DFT results

Task: estimate the r2SCAN-D4//ωB97X-D3(BJ) result for the gas-phase dissociative electron attachment e⁻ + TaCl2(OEt) → TaCl2⁻ + OEt (remark: not checked against measurements; a ground state's spin is unsure; a structure keeps a stray imaginary mode).
Answer: thermochemical threshold energy at 0 K 3.73 eV

Task: estimate the CCSD(T)//ωB97X-D3(BJ) result for OH⁻ formation from gaseous ScI2(OH) by electron-induced ion-pair dissociation, leaving ScI2⁺ (remark: not checked against measurements).
Answer: thermochemical threshold energy at 0 K 10.83 eV

Q: What does CCSD(T)//ωB97X-D3(BJ) give for the gas-phase ion-pair formation e⁻ + CH2=C=O → CO⁺ + CH2⁻ + e⁻ (parent molecule: ketene) (remark: not checked against measurements)?
A: The thermochemical threshold energy at 0 K is 16.63 eV.

Task: estimate the ωB97M-V//ωB97X-D3(BJ) result for the gas-phase dissociative electron attachment e⁻ + TeH(NMe2) → Te(NMe2) + H⁻ (remark: not checked against measurements).
Answer: thermochemical threshold energy at 0 K 1.76 eV

Q: What does r2SCAN-D4//ωB97X-D3(BJ) give for the gas-phase ion-pair formation e⁻ + n-C4F9 → CF3CF2CF2CF⁺ (rearranged) + F⁻ + e⁻ (parent molecule: nonafluorobutyl radical) (remark: not checked against measurements)?
A: The thermochemical threshold energy at 0 K is 10.74 eV.

Q: What does B2GP-PLYP-D3(BJ)//ωB97X-D3(BJ) give for the gas-phase ion-pair formation e⁻ + 4-FC6H4NH2 → C6H5FN⁺ (SMILES [NH]c1ccc(F)cc1) + H⁻ + e⁻ (parent molecule: 4-fluoroaniline) (remark: not checked against measurements)?
A: The thermochemical threshold energy at 0 K is 11.12 eV.

Task: estimate the CCSD(T)//ωB97X-D3(BJ) result for the gas-phase electron-impact dissociative ionization GeF2(NH2)2 + e⁻ → NH2⁺ + GeF2(NH2) + 2e⁻ (remark: not checked against measurements).
Answer: thermochemical threshold energy at 0 K 15.06 eV

Task: estimate the B2GP-PLYP-D3(BJ)//ωB97X-D3(BJ) result for the gas-phase dissociative ionization e⁻ + SiH2(tBu) → SiH2 + tBu⁺ + 2 e⁻ (remark: not checked against measurements).
Answer: thermochemical threshold energy at 0 K 9.11 eV

Task: estimate the PBE0-D3(BJ)//ωB97X-D3(BJ) result for the electron-attachment-induced cleavage of vapor-phase CrO2Cl2 into neutral CrO2Cl and the atomic chlorine anion (remark: not checked against measurements; the double hybrid and the other functionals disagree).
Answer: thermochemical threshold energy at 0 K -0.61 eV

Q: What does CCSD(T)//ωB97X-D3(BJ) give for the gas-phase dissociative electron attachment e⁻ + CH3CHF2 → CH3CHF + F⁻ (parent molecule: 1,1-difluoroethane) (remark: not checked against measurements)?
A: The thermochemical threshold energy at 0 K is 1.83 eV.

Q: What does r2SCAN-D4//ωB97X-D3(BJ) give for the reaction ZnCl(NH2)(g) + e⁻ → ZnCl⁺(g) + NH2(g) + 2e⁻ (remark: not checked against measurements)?
A: The thermochemical threshold energy at 0 K is 12.46 eV.

Task: estimate the PBE0-D3(BJ)//ωB97X-D3(BJ) result for the gas-phase dissociative ionization e⁻ + Si(vinyl)Cl3 → SiCl3⁺ + C2H3 + 2 e⁻ (remark: not checked against measurements).
Answer: thermochemical threshold energy at 0 K 12.08 eV

Q: What does r2SCAN-D4//ωB97X-D3(BJ) give for the gas-phase electron-impact dissociative ionization TaF4(OH) + e⁻ → OH⁺ + TaF4 + 2e⁻ (remark: not checked against measurements)?
A: The thermochemical threshold energy at 0 K is 17.99 eV.

Q: What does ωB97M-V//ωB97X-D3(BJ) give for the gas-phase dissociative electron attachment e⁻ + Rh(EtCp)(C2H4) → Rh(EtCp)⁻ + C2H4 (remark: not checked against measurements)?
A: The thermochemical threshold energy at 0 K is 1.24 eV.

Task: estimate the r2SCAN-D4//ωB97X-D3(BJ) result for the gas-phase electron-impact dissociative ionization SiH2(CO) + e⁻ → CO⁺ + SiH2 + 2e⁻ (remark: not checked against measurements).
Answer: thermochemical threshold energy at 0 K 15.34 eV

Task: estimate the ωB97M-V//ωB97X-D3(BJ) result for the gas-phase dissociative electron attachment e⁻ + BF2Cl → BFCl + F⁻ (remark: not checked against measurements).
Answer: thermochemical threshold energy at 0 K 3.94 eV